InGa4PBi4 in R3m
functional: WC
volume: 31.1 A^3/atom